First-principles data

stishovite (SiO2) [P42/mnm]; LDA; relative energy vs. the C2221 polymorph: -26.36 meV/atom